First-principles data

| Crystal | System | Theory | DOS within ~0.2 eV of E<sub>F</sub> [states/eV per atom] |
|---|---|---|---|
| fcc lanthanum(001) | 7.7 Å slab | DFT-r2SCAN | 1.325 |